DFT results

We ran HSE on delafossite CuGaO2 (R-3m) (remark: the highest of several in any direction) and found that its long-wavelength LO phonon frequency ω_LO is 764 1/cm.